Computed values

DFT (r2SCAN) gives ZrCoGe [P-62m] a cell volume per atom of 16 Å³ per atom.

DFT (PBEsol) predicts that RhO2 [P42/mnm] has a cell volume per atom of 10 Å³ per atom.